| crystal | space group | case | functional | remark | result |
|---|---|---|---|---|---|
| baddeleyite-type hafnium(IV) oxide | - | substitutional Sc impurity at the Hf site next to the Cu interstitial, most stable geometry for each charge state | DFT-HSE06 | the supercell may bias an open shell's anisotropy; not checked against measurements | defect level E(+1/0) − Ev, hydrostatic strain with ΔV/V₀ = -1.5% 2.834 eV; defect level E(+1/0) − Ev, hydrostatic strain with ΔV/V₀ = +1.5% 2.842 eV; (+1/0) charge transition level above the VBM at -2% biaxial strain in the (001) plane 2.799 eV; (+1/0) charge transition level above the VBM at +2% biaxial strain in the (001) plane 2.860 eV; thermodynamic transition level ε(+1/0) relative to the valence band maximum, uniaxial stress along [100] giving -1% strain 2.832 eV; thermodynamic transition level ε(+1/0) relative to the valence band maximum, uniaxial stress along [100] giving +1% strain 2.844 eV |
| 4H-carborundum | - | substitutional Be impurity at the Si site next to a substitutional P impurity at the C site, most stable geometry for each charge state | DFT-HSE06 | not checked against measurements | defect level E(0/-1) − Ev, hydrostatic strain with ΔV/V₀ = -1.5% 0.796 eV; defect level E(0/-1) − Ev, hydrostatic strain with ΔV/V₀ = +1.5% 0.735 eV; (0/-1) charge transition level above the VBM at -2% biaxial strain in the (001) plane 0.849 eV; (0/-1) charge transition level above the VBM at -1% strain under uniaxial stress along [100], most favorable defect orientation 0.781 eV; (0/-1) charge transition level above the VBM at +1% strain under uniaxial stress along [100], most favorable defect orientation 0.747 eV |
| alpha-aluminum(III) oxide | R-3c, No. 167 | substitutional Cl impurity at the O site next to a substitutional Ge impurity at the Al site, most stable geometry for each charge state | DFT-HSE06 | the supercell may bias an open shell's anisotropy; not checked against measurements | defect level E(0/-1) − Ev, hydrostatic strain with ΔV/V₀ = -1.5% 7.093 eV; defect level E(0/-1) − Ev, hydrostatic strain with ΔV/V₀ = +1.5% 6.931 eV; (0/-1) charge transition level above the VBM at -2% biaxial strain in the (001) plane 7.140 eV; (0/-1) charge transition level above the VBM at +2% biaxial strain in the (001) plane 6.647 eV; (0/-1) charge transition level above the VBM at -1% strain under uniaxial stress along [100], most favorable defect orientation 7.027 eV; (0/-1) charge transition level above the VBM at +1% strain under uniaxial stress along [100], most favorable defect orientation 6.938 eV |
| wurtzite gallium mononitride | P63mc, No. 186 | substitutional Li impurity at the Ga site next to a substitutional Zn impurity at the Ga site, most stable geometry for each charge state | DFT-HSE06 | the pair may not be bound; not checked against measurements | defect level E(-2/-3) − Ev, hydrostatic strain with ΔV/V₀ = -1.5% 2.052 eV; defect level E(-2/-3) − Ev, hydrostatic strain with ΔV/V₀ = +1.5% 2.029 eV; (-2/-3) charge transition level above the VBM at -2% biaxial strain in the (001) plane 2.016 eV; (-2/-3) charge transition level above the VBM at +2% biaxial strain in the (001) plane 1.927 eV; (-2/-3) charge transition level above the VBM at -1% strain under uniaxial stress along [100], most favorable defect orientation 2.003 eV; (-2/-3) charge transition level above the VBM at +1% strain under uniaxial stress along [100], most favorable defect orientation 2.016 eV |